DFT results

| formula | case | theory | remark | log₁₀ of uptake rate on oxidized Mo over HfO<sub>2</sub> (lower limit, 150 °C) | log10 of the oxidized-Mo/HfO<sub>2</sub> uptake rate ratio, upper limit, at 150 °C |
|---|---|---|---|---|---|
| model Mo native-oxide surface (amorphous MoO<sub>3</sub>, 4.1 OH sites/nm²) with respect to amorphous HfO<sub>2</sub> (6.7 OH sites/nm²) | initial uptake of tetrakis(dimethylamido)hafnium after the inhibitor (dimethylamino)trimethylsilane (100 Pa; a full layer wherever it stays), precursor partial pressure 10 Pa | transition-state theory on r²SCAN+rVV10 (no better than guessing on published processes) | this method missed its lab check on sticking probabilities; first steps on ideal surfaces, not a film's selectivity; one patch of a glass that a learned potential made; the limits are for a further step that takes 1 s or no time; this approach missed its lab check on selectivity; uptake on HfO2 is rough; uptake on oxidised Mo is rough | -3.2 | 9.7 |